First-principles data

layered perovskite Sr5Ti4O13 (Ruddlesden-Popper type) with Pb occupying 4 of the Sr sites in every 2 formula units, lowest arrangement found, stress-free, space group P-1 / r2SCAN+rVV10 (remark: not checked against measurements) / mean bond distance around Pb 2.485 Å / shortest Pb bond length 2.373 Å / Pb effective coordination number 5.1 / largest lead shift from the ideal position 0.17 Å / mean bond distance around Sr 2.750 Å / shortest Sr bond length 2.627 Å